the gas-phase dissociative ionization e⁻ + ScEtCl2 → ScEtCl + Cl⁺ + 2 e⁻ was studied in B2GP-PLYP-D3(BJ)//ωB97X-D3(BJ) (remark: not checked against measurements), where its thermochemical threshold Eth(0 K) equals 18.34 eV.
The reaction Ga* + F* + SiCl4(g) → GaCl* + SiFCl3(g) at a top Ga atom (originally bonded to 5 F) on amorphous GaF3 (1.39 nm² cell) was studied in RPBE//r2SCAN+rVV10 (remark: not checked against measurements; one site of one small amorphous model), where its ligand uptake energy (negative = exothermic) equals -0.79 eV.
A neutral N vacancy (V(N)) in hafnium nitride in Fm3̄m was studied in r2SCAN meta-GGA (remark: not checked against measurements), where its E_form vs. N₂ equals 3.33 eV.
Within r2SCAN+rVV10, an M-phase (P21/c) ZrO₂ (011) film with 8 layers of metal ions and vacuum on both sides (NH groups replacing surface oxygen one for one, 3 per 38 Å² on each face) (remark: not checked against measurements) is found to have an interlayer relaxation between cation layers 1 and 2 relative to the bulk (numbered from the surface, averaged over both faces) of -11.3 %, an interlayer relaxation between cation layers 2 and 3 relative to the bulk (numbered from the surface, averaged over both faces) of 1.5 %, an interlayer relaxation between cation layers 3 and 4 relative to the bulk (numbered from the surface, averaged over both faces) of -0.4 % and an interlayer relaxation between cation layers 4 and 5 relative to the bulk (numbered from the surface, averaged over both faces) of 0.4 %.
The reaction Ru(acac)2(CO)2 → Ru(acac)2(CO)* + CO (Ru(acac)2(CO)2 = bis(acetylacetonato)dicarbonylruthenium) at a full inhibitor layer of acetic acid (bound by AcOH + OH* → C2H3O2* + H2O; 3.4 per nm²) on amorphous SiO2 with 4.1 OH per nm² (1.45 nm² cell) was studied in rev-vdW-DF2//r2SCAN+rVV10 (remark: not checked against measurements; an unconfirmed saddle; one patch of a glass that a learned potential made; the slab has a lower form), where its apparent activation energy relative to the separated reactants equals 1.41 eV and its shift of the transition-state energy by the inhibitor, inhibited less uninhibited surface, each at its best site equals 0.49 eV.
An O atom (neighbours In at 2.07 Å (which has 5 O), In at 2.10 Å (6 O), In at 2.13 Å (6 O); 2.88 Å from the defect) at an O vacancy (charge 0; the missing O was bonded to 3 In; nearest metals In at 1.9 Å, In at 2.0 Å, In at 2.3 Å, In at 3.5 Å and In at 3.8 Å) in amorphous oxide with a metal composition of In:Ga:Zn = 10:1:1 was studied in HSE06 on r2SCAN geometries (remark: such values missed their lab check; a learned potential made the glass; it may ionize in a larger cell), where its ¹⁷O NMR quadrupolar coupling parameter C_Q equals 6.16 MHz and its asymmetry parameter η of the electric field gradient tensor equals 0.26.
Within scalar-relativistic MP2, a two-atom system of uncharged B and Ge in free space (zero of energy at infinitely separated atoms, lowest electronic state obtained) (remark: not checked against measurements) is found to have an interaction energy ΔE_int at 1.4 Å of 2.902 eV, an interaction energy ΔE_int at 1.5 Å of 0.482 eV and an interaction energy ΔE_int at 1.6 Å of -1.199 eV.
Within r2SCAN+rVV10, one W atom on free-standing monolayer h-BN with a single N vacancy (where it lands from below) is found to have a Bader charge of W of 0.26 e, a Hirshfeld-partitioned spin magnetization on W of 2.35 Bohr magnetons, a total magnetisation of 3 Bohr magnetons and a shortest W–B distance d_min of 2.12 Å.
Within rev-vdW-DF2, the reaction AlH2(Me-amd)* → AlH2* + Me-amd* on Al-terminated θ-CuAl2(001) (Me-amd: N,N'-dimethylacetamidinate) (remark: this method missed its lab check; DFT didn't follow the whole path) is found to have an activation barrier relative to the adsorbed reactant of 0.71 eV and a transition-state energy relative to the gas-phase reactant of -1.47 eV.
Within PBE0-D3(BJ) on r2SCAN+rVV10 geometries, the reaction Hf-O + HCl → Hf-Cl + H-O of one molecule with one Hf-O bond in HfSiO₄ in non-crystalline form (for one 2.16 Å bond chosen as representative, with 7 O around the Hf under attack and 1 Si plus 2 Hf around the leaving O, at 91° and 137° to the bond) (remark: not checked against measurements; a learned potential made the glass; the search is unsure in glasses with a metal) is found to have an initial-state energy (molecule next to the bond) referenced to the free gas and the bare glass of 0.00 eV.
Within DFT (PBEsol), HfO₂ (polar orthorhombic, Pca2_1) co-doped with La on 12.5% and Ti on 6.25% of cation sites, with charge-compensating vacancies on 3.12% of the O sublattice (zero stress, single Hf₂₆La₄Ti₂O₆₂ SQS, single domain, axis 1 ∥ long axis, axis 3 ∥ P (fluorite reference)) (remark: not checked against measurements; the polar phase is strongly distorted; functionals disagree widely) is found to have a piezoelectric constant e33 of -1.08 C m⁻².
Within rev-vdW-DF2, a layer of O adatoms on the Mo/N-terminated β-Mo₂N(001) surface (cell cross-section 1.08 nm^2) (remark: not checked against measurements) is found to have an average formation energy per adsorbate at a coverage of 0.9 nm⁻², relative to gas-phase O₂ of -3.32 eV, an average formation energy per adsorbate at a coverage of 3.7 nm⁻², relative to gas-phase O₂ of -3.19 eV, an average formation energy per adsorbate at a coverage of 5.6 nm⁻², relative to gas-phase O₂ of -3.19 eV, an average formation energy per adsorbate at a coverage of 7.4 nm⁻², relative to gas-phase O₂ of -3.07 eV, an average formation energy per adsorbate at a coverage of 9.3 nm⁻², relative to gas-phase O₂ of -3.02 eV and an average formation energy per adsorbate at a coverage of 11.1 nm⁻², relative to gas-phase O₂ of -2.93 eV.
c-C5H5(a) → c-[CCHCHCHCH](a) + H(a) on RuAl(100) (Al-terminated) was studied in rev-vdW-DF2 (remark: this method missed its lab check), where its activation barrier relative to the adsorbed reactant equals 1.64 eV.
Cl on O's site in amorphous In-Zn oxide (In:Zn = 1:3) (at an O site originally bonded to Zn at 2.02 Å, In at 2.11 Å, In at 2.11 Å, In at 2.45 Å) was studied in r2SCAN meta-GGA (remark: a learned potential made the glass; not checked against measurements; one site in one model), where its O-vacancy filling reaction energy vs. ½Cl₂ (q_empty = 0, q_filled = +1, EF at CBM, favorable below zero) equals -1.97 eV and its O-vacancy filling reaction energy vs. ½Cl₂ (q_empty = +2, q_filled = +1, EF at CBM, favorable below zero) equals -0.69 eV.
A P interstitial (Pᵢ) in zinc-blende gallium phosphide (in the q = +1 charge state) was studied in r2SCAN meta-GGA, where its q_Bader(P) for one atom 0.0 Å from the defect center equals -0.29 e, its q_Bader(P) averaged over 2 atoms 2.2 Å from the defect center equals -0.58 e, its q_Bader(Ga) for one atom 2.2 Å from the defect center equals 0.72 e, its q_Bader(Ga) averaged over 2 atoms 2.9 Å from the defect center equals 0.82 e, its q_Bader(Ga) for one atom 3.2 Å from the defect center equals 0.83 e and its q_Bader(P) for one atom 3.2 Å from the defect center equals -0.78 e.
Within rev-vdW-DF2//r2SCAN+rVV10, tetrakis(dimethylamido)hafnium adsorbed on a full inhibitor layer of (diethylamino)trimethylsilane (bound by SiMe3(NEt2) → SiC7H18N* + ½ H2; 2.0 per nm²) on clean tungsten (110) surface (simulation cell cross-section 1.48 nm²) (remark: not checked against measurements; its electronic state is in doubt) is found to have a molecular adsorption energy (negative if bound) of -0.71 eV.
gaseous ZrPh(NMe2)3 was studied in PBE0-D3(BJ), where its central-atom-to-ligand Zr-C distance equals 2.270 Å, its central-atom-to-ligand Zr-N distance equals 2.032 Å, its IAO atomic charge at the Zr center equals 1.34 e and its Bader charge of the central Zr atom equals 2.33 e.
Within r2SCAN+rVV10, a freestanding Hf₀.₅Zr₀.₅O₂ membrane with (111) faces and 5 cation layers, derived from the polar oIII polymorph (Pca2_1) (alternating hafnium and zirconium planes, polar direction c, 1 by 2 cell of area 91 Å² in which the positive face gains 1 OH⁻ and the negative face gains 1 H⁺) (remark: not checked against measurements) is found to have a total energy of the corresponding bulk phase relative to the bulk m-phase (P21/c) of 38.7 meV per cation.
Within r2SCAN meta-GGA, a Sb substitutional on Ga (Sb(Ga)) in zinc-blende gallium arsenide in F4̄3m (in the q = 0 charge state) is found to have a q_Bader(As) averaged over 4 atoms 2.7 Å from the defect center of -0.66 e, a q_Bader(Ga) averaged over 3 atoms 3.9 Å from the defect center of 0.66 e, a q_Bader(Ga) averaged over 6 atoms 4.1 Å from the defect center of 0.67 e and a q_Bader(Ga) averaged over 3 atoms 4.2 Å from the defect center of 0.67 e.
Within r2SCAN-D4//PBE0-D3(BJ), the gas-phase reaction Hf(NHiPr)(NMe2)3 → HfH(NMe2)3 + HN=CMe2 (remark: not checked against measurements; the saddle lies below the separated products) is found to have a single-step barrier height in enthalpy at 298 K of 142.5 kJ mol⁻¹.
Within optB88-vdW//rev-vdW-DF2, the reaction CH2CHCHCCH2* → CH2CCHCCH2* + H* on Si-terminated PtSi(011) (axes b < a < c) (remark: not checked against measurements) is found to have a reaction energy with each species adsorbed separately of 0.59 eV.
solid Ru(C5Me5)2 (molecular crystal, space group Cmce, 2 formula units per primitive cell, hypothetical packing copied from the Fe analogue) was studied in r2SCAN+rVV10//rev-vdW-DF2 (remark: the same calculation in rev-vdW-DF2 missed its lab check on differences between like compounds), where its electronic sublimation energy (no vibrational corrections) equals 113.5 kJ mol⁻¹ and its latent heat of sublimation at 298 K equals 108.8 kJ mol⁻¹.
Within HSE06 (partly with r2SCAN force constants) + T-matrix and Boltzmann transport, a Si substitutional on Ga (Si(Ga)) in alpha-gallium oxide in R3̄c (+1 charge state, 1 × 10²⁰ defects per cm³, excluding scattering by free carriers, isotropic average) (remark: the same calculation in r2SCAN missed its lab check on dopants that give free carriers; the defect's scattering is probably a little low) is found to have a lattice thermal conductivity (LTC) at T = 200 K of 22.6 W/(m K), a lattice thermal conductivity (LTC) at T = 400 K of 10.1 W/(m K) and a lattice thermal conductivity (LTC) at T = 600 K of 6.72 W/(m K).
Within HSE06 hybrid DFT, near-interfacial H_i defect in an a-Al₂O₃/a-In₃GaZn₂O₈ stack (depth of 0.2 Å in amorphous Al₂O₃ from interface 2, 1 O neighbor(s) in charge state +1, 1 Ga neighbor(s) in charge state -1) (remark: one site in one model; one charge is only metastable; its depth differs with its charge; this method missed its lab check) is found to have a thermodynamic charge-state transition energy (+1/-1) measured from the valence band top of amorphous In₃GaZn₂O₈ of 3.48 eV, an EC − Et (+1/-1, a-In₃GaZn₂O₈) of -1.22 eV, a thermodynamic charge-state transition energy (+1/-1) measured from the valence band top of amorphous Al₂O₃ of 3.99 eV and an EC − Et (+1/-1, a-Al₂O₃) of 1.45 eV.
The reaction O-H* + Si(nPr)(OMe)3 → O-Si(nPr)(OMe)2* + MeOH (Si(nPr)(OMe)3 = trimethoxy(propyl)silane) on Cu₂O(100) with 5.6×10¹⁴ cm⁻² bridging OH (copper native oxide model) (simulation cell cross-section 1.43 nm²) was studied in rev-vdW-DF2//r2SCAN+rVV10 (remark: not checked against measurements), where its energy of the adsorbed products relative to the separated reactants equals -1.10 eV, its ΔE_rxn (separated reactants → separated products) equals -0.58 eV and its desorption energy E_des of the gas-phase product equals 0.52 eV.
Within LAK on r2SCAN geometries, an O atom (bonded to 2 Ga and 1 Zn; to 2 Ga and 2 Zn without the defect; 2.74 Å from the defect) at an O vacancy holding one H (charge -1; as H on metal; the missing O was bonded to 2 Ga and 1 Zn; nearest metals Ga at 1.7 Å, Ga at 1.8 Å, Zn at 3.1 Å, Zn at 3.3 Å and In at 3.4 Å) in InGaZnO₄ (amorphous, low density, 5.24 g/cm³) (remark: such values missed their lab check; a learned potential made the glass; metals trap two of the electrons, and in HSE06 such forms are almost never as stable as charge +1) is found to have a ¹⁷O NMR quadrupolar coupling parameter C_Q of -3.78 MHz.
Within harmonic transition-state theory on optB88-vdW//rev-vdW-DF2, the surface reaction TaI₂(ads) + H(ads) → TaI(ads) + HI(ads) on N-terminated ε-TaN(101̄1) (remark: the same calculation in rev-vdW-DF2 missed its lab check on barriers; no saddle, and the path may rise further) is found to have a log10 of the forward reaction rate per site in s⁻¹ at unit coverages and 200 °C of -17.4, a log10 of the forward reaction rate per site in s⁻¹ at unit coverages and 300 °C of -12.0, a log10 of the forward reaction rate per site in s⁻¹ at unit coverages and 400 °C of -8.1 and a log10 of the reverse rate constant in s⁻¹ at 300 °C, per site at unit coverages of 7.4.
Al-substituted polar orthorhombic Hf₀.₅Zr₀.₅O₂ with Al on 6.25% of cation sites and 1.56% of the O sites vacant to compensate it ((001) film, 0% biaxial strain, one Hf₁₅Zr₁₅Al₂O₆₃ SQS) was studied in r2SCAN+rVV10, where its crystallographic density equals 7.980 g/cm^3 and its effective frequency of the polar phonons equals 287 cm^-1.
the aqueous conversion of [Hg(NH3)(H2O)5]²⁺ (distorted octahedral, singlet) to [Hg(NH3)(H2O)3]²⁺ (seesaw, singlet) (balanced by liquid water) was studied in PBE0-D3(BJ)/SMD//B3LYP-D4 with no outer waters (remark: not checked against measurements), where its standard Gibbs energy change (ΔG°, 25 °C) equals -7.6 kJ mol⁻¹.
Within rev-vdW-DF2//r2SCAN+rVV10, the removal of one surface atom as InCl(g) on initially bare InP(110), after adsorbing 1.4 Cl per nm² (1.47 nm² cell) (remark: not checked against measurements; an upper bound) is found to have a removal energy of the most easily removed site found, with surface species providing any ligands of 2.09 eV.
Within binary-encounter-Bethe (BEB) theory on Hartree-Fock orbitals with an ωB97M-V threshold, gaseous Zn(OH)(Me-amd) (name: (N,N'-dimethylacetamidinato)(hydroxo)zinc) (remark: not checked against measurements) is found to have a maximum total ionisation cross section by electron impact of 18.0 Å² and a position of the maximum in the electron ionisation cross-section of 84 eV.
Within DFT (PBEsol), wurtzite Ga₀.₇₅Sc₀.₂₅N alloyed with Lu at 8.33% of the cation sites (fully relaxed, single Ga₃₂Sc₁₂Lu₄N₄₈ SQS) (remark: not checked against measurements) is found to have a longitudinal acoustic velocity along c (open circuit) of 6.46 km s⁻¹.